At the r2SCAN+SOC level, orthorhombic Au4Ba2GaIn2Zn [C222] (+1% isotropic strain within the (001) plane) shows a density of states within about 0.2 eV of the Fermi level of 0.520 states/eV per atom, an energy relative to the unstrained cell of 0.831 meV/atom and a mean in-plane stress, positive in tension of 0.532 GPa.
According to r2SCAN+SOC, Al5P2As2Bi [R3m] (-0.5% biaxial strain in the (0001) plane) has a density of states within about 0.2 eV of the Fermi level of 0.068 states/eV per atom.